MgHgGe2P4 [I-4] by DFT (PBEsol) → bulk modulus 72 GPa